Fm-3m magnesium selenide (100)/Pnma lead bromide (001) interface by r²SCAN+rVV10 => work of separation 0.37 J/m², shortest interfacial contact distance 2.73 Å, dipole-induced potential shift at the interface 0.11 eV
In0.5625Al0.4375As0.375Sb0.625/In0.875Al0.125As0.5Sb0.5 on GaSb(001) by HSE06 with spin–orbit coupling => conduction-band edge of In<sub>0.875</sub>Al<sub>0.125</sub>As<sub>0.5</sub>Sb<sub>0.5</sub> above that of In<sub>0.5625</sub>Al<sub>0.4375</sub>As<sub>0.375</sub>Sb<sub>0.625</sub> -0.461 eV, valence-band edge of In<sub>0.5625</sub>Al<sub>0.4375</sub>As<sub>0.375</sub>Sb<sub>0.625</sub> above that of In<sub>0.875</sub>Al<sub>0.125</sub>As<sub>0.5</sub>Sb<sub>0.5</sub> -0.092 eV, computed band gap E<sub>g</sub> of In<sub>0.5625</sub>Al<sub>0.4375</sub>As<sub>0.375</sub>Sb<sub>0.625</sub> 0.865 eV, computed band gap E<sub>g</sub> of In<sub>0.875</sub>Al<sub>0.125</sub>As<sub>0.5</sub>Sb<sub>0.5</sub> 0.312 eV
a-Al<sub>0.7</sub>Ti<sub>0.3</sub>O<sub>1.65</sub> on a germanium substrate by dielectric-dependent PBE0 (remark: a learned potential made the glass; this method failed its lab check) => computed gate dielectric bandgap 6.057 eV
rhodium(111)/1L-MoTe<sub>2</sub> contact by r²SCAN+rVV10 => work per unit area to rigidly separate the interface 1.693 J/m², interfacial spacing 2.404 Å, contact work function 5.243 eV, vacuum level with the sheet relative to that without it -0.830 eV